Compound & Symmetry & System & Theory & Result \\
\hline
NiTa$_2$S$_6$ & - & neutral S vacancy defect (VS) (next to 1 Ni and 2 Ta) in a sheet, 27-site supercell & r2SCAN meta-GGA & vertical distance between the top and bottom atoms 3.566 angstrom; average outward breathing displacement of the defect's nearest neighbours 0.048 angstrom; largest displacement magnitude among host-lattice atoms 0.403 angstrom \\
Zr2TiS6 & - & neutral S vacancy (next to 1 Ti and 2 Zr) in a sheet, 27-atom cell & r2SCAN meta-GGA & vertical distance between the top and bottom atoms 3.077 angstrom; average outward breathing displacement of the defect's nearest neighbours 0.327 angstrom; largest displacement magnitude among host-lattice atoms 0.331 angstrom \\
Sb2S3 & - & neutral S vacancy (3-fold site) in a sheet, 30-atom cell & DFT (PBEsol) & vertical distance between the top and bottom atoms 4.970 angstrom; average outward breathing displacement of the defect's nearest neighbours -0.163 angstrom; largest displacement magnitude among host-lattice atoms 0.511 angstrom \\
Bi3Te4 & - & I substituting for Te (6-fold site) in a sheet, 6.25% I & r2SCAN meta-GGA & vertical distance between the top and bottom atoms 10.89 angstrom; mean dopant–neighbour distance over the 6 closest atoms 3.391 angstrom; relative change in area per atom 1.556 % \\
HPbOI & #12 & two-dimensional (2D) nanosheet, N = 3 layers & r2SCAN+rVV10 & vertical distance between the top and bottom atoms 17.75 angstrom; mean layer spacing 6.786 angstrom \\
ScOBr & - & neutral O vacancy defect (VO) in a sheet, 24-site supercell & DFT (PBEsol) & vertical distance between the top and bottom atoms 5.806 angstrom; average outward breathing displacement of the defect's nearest neighbours 0.038 angstrom; largest displacement magnitude among host-lattice atoms 0.060 angstrom \\
Bi$_2$S$_2$Se & - & neutral Se vacancy defect (VSe) in a sheet, 35-site supercell & r2SCAN meta-GGA & vertical distance between the top and bottom atoms 6.761 angstrom; average outward breathing displacement of the defect's nearest neighbours -0.106 angstrom; largest displacement magnitude among host-lattice atoms 0.134 angstrom \\
AlGeTe$_3$ & - & neutral Te vacancy defect (VTe) in a sheet, 40-site supercell & r2SCAN meta-GGA & vertical distance between the top and bottom atoms 3.755 angstrom; average outward breathing displacement of the defect's nearest neighbours 0.105 angstrom; largest displacement magnitude among host-lattice atoms 0.676 angstrom \\
ordered MoS$_{0.5}$Se$_{0.5}$Te & - & neutral Te vacancy defect (VTe) (site 2 of 2) in a sheet, 36-site supercell & HSE06 hybrid DFT & vertical distance between the top and bottom atoms 3.824 angstrom; average outward breathing displacement of the defect's nearest neighbours -0.030 angstrom; largest displacement magnitude among host-lattice atoms 0.166 angstrom \\
CoAlCl$_6$ & - & neutral Co vacancy defect (VCo) in a sheet, 32-site supercell & r2SCAN meta-GGA & vertical distance between the top and bottom atoms 2.920 angstrom; average outward breathing displacement of the defect's nearest neighbours 0.189 angstrom; largest displacement magnitude among host-lattice atoms 0.217 angstrom \\
SbAsO$_3$ & - & neutral Sb vacancy defect (VSb) in a sheet, 30-site supercell & HSE06 hybrid DFT & vertical distance between the top and bottom atoms 4.322 angstrom; average outward breathing displacement of the defect's nearest neighbours 0.203 angstrom; largest displacement magnitude among host-lattice atoms 1.667 angstrom \\
LaHBr2 & P63/mmc & sheet, 1 layer & HSE06+D3 & vertical distance between the top and bottom atoms 3.887 angstrom; a-axis length 4.097 angstrom \\
In$_2$Ga$_4$Te$_5$Se & - & neutral Se-on-Te antisite defect (SeTe) (site 5 of 5) in a sheet, 36-site supercell & HSE06 hybrid DFT & vertical distance between the top and bottom atoms 5.447 angstrom; average outward breathing displacement of the defect's nearest neighbours -0.062 angstrom; largest displacement magnitude among host-lattice atoms 0.100 angstrom \\
Rb$_2$MgHF$_3$ & - & slab model of the (100) surface, film thickness ca. 10 Å, Miller indices {100} in the underlying tetragonal lattice, Cs substitution at the outermost Rb positions & DFT (PBEsol) & vertical distance between the top and bottom atoms 8.425 angstrom; nearest-neighbour separation between a substitutional atom and the host film 2.802 angstrom \\
CaPS3 & - & neutral P vacancy in a sheet, 40-atom cell & r2SCAN meta-GGA & vertical distance between the top and bottom atoms 4.346 angstrom; average outward breathing displacement of the defect's nearest neighbours -0.402 angstrom; largest displacement magnitude among host-lattice atoms 1.991 angstrom \\
ordered BiSbS$_{1.5}$Te$_{1.5}$ & - & neutral Bi-on-Te antisite defect (BiTe) (next to 2 Bi and 1 Sb) in a sheet, 20-site supercell & r2SCAN meta-GGA & vertical distance between the top and bottom atoms 7.773 angstrom; average outward breathing displacement of the defect's nearest neighbours -0.098 angstrom; largest displacement magnitude among host-lattice atoms 0.368 angstrom \\
YbF$_3$ & - & slab model of the (010) surface, approximately 10 Å thick, with H on the outermost F sites & DFT (PBEsol) & vertical distance between the top and bottom atoms 9.366 angstrom; nearest-neighbour separation between a substitutional atom and the host film 2.255 angstrom \\
PtTeSe$_4$ & - & neutral Se vacancy defect (VSe) (next to 1 Pt and 2 Te) in a sheet, 36-site supercell & r2SCAN meta-GGA & vertical distance between the top and bottom atoms 3.510 angstrom; average outward breathing displacement of the defect's nearest neighbours -0.143 angstrom; largest displacement magnitude among host-lattice atoms 0.794 angstrom \\
ZrSHBr & - & neutral S-on-Br antisite defect (SBr) in a sheet, 48-site supercell & r2SCAN meta-GGA & vertical distance between the top and bottom atoms 3.632 angstrom; average outward breathing displacement of the defect's nearest neighbours 0.011 angstrom; largest displacement magnitude among host-lattice atoms 0.094 angstrom \\
NiSe$_2$ & - & neutral Ni-on-Se antisite defect (NiSe) in a sheet, 36-site supercell & HSE06 hybrid DFT & vertical distance between the top and bottom atoms 2.743 angstrom; average outward breathing displacement of the defect's nearest neighbours 0.381 angstrom; largest displacement magnitude among host-lattice atoms 0.384 angstrom \\
NaTaOCl$_4$ & - & neutral Ta vacancy defect (VTa) in a sheet, 28-site supercell & r2SCAN meta-GGA & vertical distance between the top and bottom atoms 4.962 angstrom; largest displacement magnitude among host-lattice atoms 2.338 angstrom \\
PdCl$_2$ & - & neutral Cl vacancy defect (VCl) in a sheet, 36-site supercell & HSE06 hybrid DFT & vertical distance between the top and bottom atoms 3.321 angstrom; average outward breathing displacement of the defect's nearest neighbours -0.002 angstrom; largest displacement magnitude among host-lattice atoms 1.101 angstrom \\
ordered PtS$_{1.5}$Se$_{0.5}$ & - & Te at the S position (TeS) (site 1 of 3) in a sheet, doped with 5.56% tellurium & HSE06 hybrid DFT & vertical distance between the top and bottom atoms 2.907 angstrom; mean dopant–neighbour distance over the 3 closest atoms 2.614 angstrom; relative change in area per atom 1.059 % \\
ordered PtS$_{0.75}$Se$_{1.25}$ & - & neutral Se vacancy defect (VSe) (site 3 of 5) in a sheet, 36-site supercell & HSE06 hybrid DFT & vertical distance between the top and bottom atoms 2.835 angstrom; average outward breathing displacement of the defect's nearest neighbours -0.024 angstrom; largest displacement magnitude among host-lattice atoms 0.079 angstrom \\
K$_2$NaScF$_6$ & - & slab model of the (100) surface, approximately 12 Å thick, with H on the outermost F sites & DFT (PBEsol) & vertical distance between the top and bottom atoms 11.26 angstrom; nearest-neighbour separation between a substitutional atom and the host film 1.904 angstrom \\
Nb2Mo3S7Se3 & - & neutral Nb-on-Se antisite (site 2 of 3) in a sheet, 30-atom cell & r2SCAN meta-GGA & vertical distance between the top and bottom atoms 3.428 angstrom; average outward breathing displacement of the defect's nearest neighbours 0.096 angstrom; largest displacement magnitude among host-lattice atoms 0.253 angstrom \\
WSe$_2$ & - & Sc at the W position (ScW) in a sheet, doped with 8.33% scandium & r2SCAN meta-GGA & vertical distance between the top and bottom atoms 3.319 angstrom; mean dopant–neighbour distance over the 6 closest atoms 2.650 angstrom; relative change in area per atom 2.693 % \\
ZrTiSnS$_6$ & - & neutral Zr-on-Sn antisite defect (ZrSn) in a sheet, 36-site supercell & DFT (PBEsol) & vertical distance between the top and bottom atoms 2.907 angstrom; average outward breathing displacement of the defect's nearest neighbours -0.022 angstrom; largest displacement magnitude among host-lattice atoms 0.083 angstrom \\
Zr$_2$PdH$_2$ & - & slab model of the (100) surface, approximately 8 Å thick, with O on the outermost H sites & DFT (PBEsol) & vertical distance between the top and bottom atoms 6.850 angstrom; nearest-neighbour separation between a substitutional atom and the host film 2.029 angstrom \\
ordered W$_{0.5}$Mo$_{0.5}$Se$_{0.5}$Te$_{1.5}$ & - & neutral W vacancy defect (VW) in a sheet, 36-site supercell & r2SCAN meta-GGA & vertical distance between the top and bottom atoms 3.754 angstrom; average outward breathing displacement of the defect's nearest neighbours -0.102 angstrom; largest displacement magnitude among host-lattice atoms 0.498 angstrom \\
PdSnSe$_4$ & - & neutral Se vacancy defect (VSe) (next to 2 Pd and 1 Sn) in a sheet, 36-site supercell & r2SCAN meta-GGA & vertical distance between the top and bottom atoms 3.058 angstrom; average outward breathing displacement of the defect's nearest neighbours 0.129 angstrom; largest displacement magnitude among host-lattice atoms 0.270 angstrom \\
NiTeS & - & neutral S vacancy defect (VS) in a sheet, 36-site supercell & r2SCAN meta-GGA & vertical distance between the top and bottom atoms 2.706 angstrom; average outward breathing displacement of the defect's nearest neighbours 0.192 angstrom; largest displacement magnitude among host-lattice atoms 0.211 angstrom \\